DFT results

Q: What does ωB97M-V//ωB97X-D3(BJ) give for the gas-phase ion-pair formation e⁻ + ZnMe(nBu) → Zn(nBu)⁺ + CH3⁻ + e⁻ (remark: not checked against measurements)?
A: The thermodynamic threshold energy at 0 K is 9.84 eV.

Task: estimate the ωB97M-V//ωB97X-D3(BJ) result for gaseous Re(O)H (name: hydridooxorhenium) (remark: not checked against measurements).
Answer: VDE (anion) 1.74 eV

Task: estimate the transition-state theory on HSE06-D3(BJ) on r2SCAN+rVV10 geometries result for one Ar atom on free-standing monolayer 1H-WS2 with two S vacancies, one in each face and as close as they can be (remark: not checked against measurements; bonds of the sheet break open; new bonds form within the sheet; an electronic state is unsure; rough, by a factor of ten or more; no tunnelling).
Answer: decadic logarithm of the sheet penetration rate (s⁻¹ per opening, from free gas at 1 bar, 25 °C) -119.4 and decadic logarithm of the sheet penetration rate (s⁻¹ per opening, from free gas at 1 bar, 400 °C) -49.6

Task: estimate the HSE06 on r2SCAN geometries result for an O atom (bonded to 1 In, 1 Ga and 2 Zn; 3.51 Å from the defect) at interstitial H (charge +1; as a hydroxyl; nearest metals Zn at 2.4 Å, Zn at 2.6 Å, Zn at 2.9 Å, In at 2.9 Å and In at 3.4 Å) in amorphous mixed oxide of indium, gallium and zinc in the atomic proportions 1:1:2 (remark: such values missed their lab check; a learned potential made the glass).
Answer: C_Q(¹⁷O) 2.86 MHz

Q: What does PBEsol ΔSCF on r2SCAN+rVV10 geometries give for an N atom (in F2N; bonded to 2 F, and to Ge of the surface) of reacted NF3 (split into F2N (on Ge) and F (on Si)) on H-terminated Si<sub>0.5</sub>Ge<sub>0.5</sub>(100)-(2×1) (one H per dimer atom) (surface coverage 0.82 nm⁻²) (remark: one random arrangement of the alloy; other products may be lower; less sure, as electrons probably drifted into a level that the hole pulls down)?
A: The N 1s XPS peak position on a binding-energy scale zeroed at the adsorbate-free surface's vacuum level and calibrated with one measured line is 406.43 eV.

Task: estimate the harmonic transition-state theory on rev-vdW-DF2 result for CH<sub>3</sub>CH<sub>2</sub>CH<sub>2</sub>C(ads) → CH<sub>3</sub>CH<sub>2</sub>CHC(ads) + H(ads) on the Ir(211) surface (remark: this method missed its lab check on barriers).
Answer: log10 k<sub>fwd</sub> (s⁻¹) at 200 °C 9.2, log10 k<sub>fwd</sub> (s⁻¹) at 300 °C 9.9, log10 k<sub>fwd</sub> (s⁻¹) at 400 °C 10.4 and log10 of the reverse rate constant in s⁻¹ at 300 °C, per site at unit coverages 6.0

Q: What does a collision-limit estimate on ωB97M(2)//PBE0-D3(BJ) give for the gas-phase reaction SnCl3(OCH2CF3) → SnCl3 + OCH2CF3 (remark: not checked against measurements)?
A: The upper bound on log10(k∞/s⁻¹) at 200 °C is -15.3, the upper bound on log10(k∞/s⁻¹) at 300 °C is -9.1 and the upper bound on log10(k∞/s⁻¹) at 400 °C is -4.8.

Task: estimate the LAK ΔSCF on r2SCAN geometries result for an O atom (of a hydroxyl; neighbours Zn at 2.08 Å (which has 4 O), Zn at 2.08 Å (5 O), In at 2.18 Å (5 O); H at 0.988 Å; 0.99 Å from the defect) at interstitial H (charge +1; as a hydroxyl; nearest metals Zn at 2.5 Å, Zn at 2.6 Å, Ga at 2.7 Å, In at 2.7 Å and In at 2.9 Å) in amorphous mixed oxide of indium, gallium and zinc in the atomic proportions 2:2:1 (remark: a learned potential made the glass; without the cell's charged background, about 0.2 eV higher per unit of positive charge).
Answer: O 1s XPS binding energy shift vs. the mean over O atoms in the defect-free film 1.50 eV

Task: estimate the scalar-relativistic ωB97M-V result for a free pair of neutral germanium and yttrium atoms (collision: head-on, energy: CM frame, electronic state: lowest found) (remark: not checked against measurements).
Answer: distance of closest approach at 1 eV 1.974 Å, distance of closest approach at 3 eV 1.854 Å, distance of closest approach at 10 eV 1.637 Å, distance of closest approach at 30 eV 1.388 Å, distance of closest approach at 100 eV 1.098 Å and distance of closest approach at 300 eV 0.840 Å

Task: estimate the rev-vdW-DF2 result for adsorbed H atom on O-precovered Ru(0001), O precoverage 3.9 × 10¹⁴ cm⁻² (periodic surface cell of 1.02 square nanometres).
Answer: nearest-neighbour H_ads–Ru_surf distance 1.88 Å

Q: What does scalar-relativistic MP2 give for an isolated pair of neutral Cu and Cd atoms (lowest electronic state found, classical scattering by the repulsive part of the potential, by centre-of-mass energy) (remark: not checked against measurements)?
A: The momentum-transport cross section for collisions at 100 eV is 4.37 Å² and the momentum-transport cross section for collisions at 300 eV is 2.75 Å².

Task: estimate the r2SCAN meta-GGA result for P21/m AuAl(010) with a flat, clean surface (160 Å² surface cell, cell with β = 92°).
Answer: Δd<sub>12</sub>/d<sub>12</sub> -12.6 %

Task: estimate the rev-vdW-DF2 result for the elementary step BH* → B* + H* on Cl/Mo(110) (Cl precoverage 8.9 nm⁻²) (periodic surface cell of 1.12 square nanometres) (remark: the barrier may be too high, as the path starts above the reactants' lowest state; the layer rearranges into a higher form than its reference, and a lower one may exist).
Answer: d<sub>TS</sub>(B-H), breaking bond 1.75 Å, rigid-slab imaginary frequency at the first-order saddle point, given as a positive number 755 1/cm, q<sub>Bader</sub>(ads) at the TS -0.94 e and ZPE difference between transition state and initial state -0.05 eV

Q: What does HSE06 ΔSCF on r2SCAN geometries give for a Zn atom (with a share of the trapped electrons; neighbours O at 1.98, 2.06, 2.09 and 2.22 Å; nearest metal In at 2.55 Å; 2.3 Å from the defect) at an O vacancy holding one H (charge -1; as H on metal; the missing O was bonded to 2 In, 1 Ga and 1 Zn; nearest metals Ga at 2.0 Å, In at 2.2 Å, In at 2.2 Å, Zn at 2.3 Å and In at 3.4 Å) in amorphous mixed oxide of indium, gallium and zinc in the atomic proportions 5:1:3 (remark: not checked against measurements; a learned potential made the glass; it may ionize in a larger cell; metals trap two of the electrons, and in HSE06 such forms are almost never as stable as charge +1; without the cell's charged background, about 0.2 eV higher per unit of positive charge)?
A: The Zn 2p XPS binding energy shift vs. the mean over Zn atoms in the defect-free film is -0.47 eV.

Task: estimate the DD-r2SCAN result for Zn at a substitutional site in cubic diamond (C) (lowest-energy configuration for each charge state).
Answer: diagonal component of the isotropic elastic dipole tensor, P<sub>11</sub> = P<sub>22</sub> = P<sub>33</sub> (charge state -2, E<sub>F</sub> at VBM, positive for lattice expansion) 31.0 eV

Q: What does r2SCAN on r2SCAN+rVV10 geometries give for a free-standing (111) film of 5 cation layers cut from rhombohedral (R3) HfO2 (indexed on a 5.1 × 5.1 × 5.1 Å cell, at +1.5% biaxial strain, bare, faces named by its polarization as cut) (remark: not checked against measurements; the film left that phase as it relaxed, and what it became depends on the search)?
A: The surface excess energy per unit area, averaged over both sides and referenced to the equally strained crystal is 1.004 J m-2, the total energy referenced to the zero-strain bulk monoclinic phase (space group P21/c) is 499.3 meV per cation and the electron potential energy in vacuum outside the positive polar surface minus that outside the negative one is -2.10 eV.

Q: What does r2SCAN meta-GGA give for V,N-codoped polar orthorhombic Hf<sub>0.5</sub>Zr<sub>0.5</sub>O<sub>2</sub> (Pca2₁) with V on 6.25% of cation sites and N on 3.12% of anion sites (at zero stress, single quasirandom Hf<sub>15</sub>Zr<sub>15</sub>V<sub>2</sub>O<sub>62</sub>N<sub>2</sub> supercell without domain walls, tensor axes: 1 long axis, 3 along P (P = 0 in fluorite)) (remark: not checked against measurements)?
A: The piezoelectric modulus e<sub>31</sub> is -2.82 C m⁻², the piezoelectric modulus e<sub>32</sub> is -1.93 C m⁻², the piezoelectric modulus e<sub>15</sub> is -0.54 C m⁻² and the piezoelectric modulus e<sub>24</sub> is 0.63 C m⁻².

Q: What does transition-state theory on ωB97M-V//r2SCAN+rVV10 give for the reaction N-H* + PCl3 → N-PCl2* + HCl on amorphous Si3N4 with 4.3 NH2 and 4.3 NH per nm² (1.16 nm² cell, gas at 10 Pa) (remark: r2SCAN+rVV10 missed its lab check on sticking probabilities; its edge-sharing tetrahedra may be unusually reactive; one patch of a glass that a learned potential made; the adsorbed molecule has a nearly broken bond; the slab has a lower form)?
A: The Arrhenius activation energy referenced to the adsorbed state at 250 °C is 0.46 eV and the log10 of the surface reaction rate constant relative to the adsorbed state, k in s⁻¹, T = 250 °C is 7.9.

Task: estimate the PBEsol + harmonic transition-state theory on rescaled r2SCAN geometries and vibrations result for an additional O atom in a-Mo<sub>2</sub>C (averaged over cells, tunneling neglected) (remark: not checked against measurements; for H in metallic glasses such barriers are mostly above the measured ones; a learned potential made the glass; may be off by several orders of magnitude).
Answer: log₁₀(D/m² s⁻¹) at 25 °C -48.2, log₁₀(D/m² s⁻¹) at 100 °C -39.8 and log₁₀(D/m² s⁻¹) at 400 °C -25.1

Q: What does r2SCAN+rVV10 give for an O atom (bonded to C; O-C 1.14 Å) of intact adsorbed W(CO)6 on clean TiN(100) (surface coverage 0.86 nm⁻²)?
A: The z − z(top heavy atom of the adsorbate-free surface) is 5.2 Å.

Task: estimate the transition-state theory on rev-vdW-DF2//r2SCAN+rVV10 (no better than guessing on published processes) result for the initial uptake of MoOCl4 with no inhibitor on bare Mo(110) versus α-cristobalite SiO2(101) with 4.9 Si-H per nm² (P<sub>prec</sub> = 10 Pa) (remark: this method missed its lab check on sticking probabilities; first steps on ideal surfaces, not a film's selectivity; the limits are for a further step that takes 1 s or no time; this approach missed its lab check on selectivity; uptake on Mo(110) may be too high).
Answer: lower limit of log10 of the uptake rate on Mo(110) over that on H-terminated cristobalite (250 °C) 12, lower limit of log10 of the uptake rate on Mo(110) over that on H-terminated cristobalite (400 °C) 10.3, lower limit of log10 of the uptake rate on Mo(110) over that on H-terminated cristobalite (550 °C) 9.2, upper limit of log10 of the uptake rate on Mo(110) over that on H-terminated cristobalite (250 °C) 14.8, upper limit of log10 of the uptake rate on Mo(110) over that on H-terminated cristobalite (400 °C) 15.4 and upper limit of log10 of the uptake rate on Mo(110) over that on H-terminated cristobalite (550 °C) 15.8

Task: estimate the DFT (PBEsol) result for the Σ5 (210)[001] symmetric tilt grain boundary in bcc Nb (remark: the same calculation in r2SCAN missed its lab check).
Answer: GBE (grain boundary energy) 1.290 J m-2

Task: estimate the HSE06-D3(BJ)//r2SCAN+rVV10 result for the reaction Ru(tmm)(CO)3 → Ru(tmm)(CO)2* + CO (Ru(tmm)(CO)3 = tricarbonyl(trimethylenemethane)ruthenium) at a full inhibitor layer of acetic acid (bound by AcOH + OH* → C2H3O2* + H2O; 5.4 per nm²) on a-Al<sub>2</sub>O<sub>3</sub> (7.2 OH/nm²) (1.11 nm² periodic slab model) (remark: not checked against measurements; a higher saddle may lie on the way; a surface atom is drawn up, over an unknown barrier; an unconfirmed saddle; one patch of a glass that a learned potential made; the reference layer relaxed to a lower form; the slab has a lower form).
Answer: ΔE<sub>TS</sub> (vs. separated reactants) 2.72 eV, activation barrier from the adsorbed state 3.23 eV and change in transition-state energy on inhibition, inhibited minus uninhibited, most favourable site on each surface 1.97 eV

Q: What does RPA@PBEsol//r2SCAN+rVV10 give for SiCl<sub>4</sub> on the clean bixbyite In<sub>2</sub>O<sub>3</sub>(111) surface (molecular adsorption, coverage 0.56 nm⁻²) (remark: not checked against measurements; at best metastable, as a reacted form is lower in r2SCAN+rVV10)?
A: The binding energy to the surface (negative if bound) is -0.52 eV.